Calculated properties

Compound; Theory; Remark; Log10 of the binding constant at 25 °C
[InBr(H2O)5]²⁺ + Br⁻ = [InBr2(H2O)4]⁺ + H2O in aqueous solution; DLPNO-CCSD(T)/CBS//B3LYP-D4 plus ωB97M-V/SMD solvation with no outer waters; "the same calculation in ωB97M-V/SMD missed its lab check; the method's mean absolute error on like measurements is 9.5 log units"; 11.5